Compound & Case & Functional & Remark & Result \\
\hline
an extra Co atom in porous organosilicate glass (SiCOH) with two methyl groups to three Si & charge +1, mean over cells & PBEsol on r2SCAN geometries & not checked against measurements; the glass is a bond-switching model; a saddle is unconfirmed; a lower path may be missing & E$_{m}$ (10 Å, from lowest-energy site) 0.80 eV \\
chlorinated monoclinic HfO2(-111), with 9.2 Cl per nm² & reaction Hf(NMe3)2* + 4 Cl* → Hf vacancy + HfCl4(NMe3)2(g) at a top Hf atom (originally bonded to 4 O and 3 Cl), 1.31 nm² cell & RPBE//r2SCAN+rVV10 & not checked against measurements; a state may be metastable; includes the strain of a crowded layer; may include a rearrangement of the surface & energy change on desorption of the etch product -0.29 eV \\